## p(2×1)-O/Mo(110) (0.5 ML, threefold hollow), surface Mo atom (bonded to O and 10 Mo, and to N of the adsorbate; 1.1 Å below the adsorbate-free surface's top heavy atom) beside the adsorbed product of the step NH3 → NH2* + H* (NH3 dissociates at a bond to H), coverage 0.89 × 10¹⁴ cm⁻²
RPBE ΔSCF on r2SCAN+rVV10 geometries results
remark: the product may have lower forms
Mo 3d5/2 core-level binding energy relative to E_F (calibrated against one experimental peak): 228.10 eV
Mo 3d5/2 chemical shift referenced to the substrate's own Mo 3d5/2 line: 0.21 eV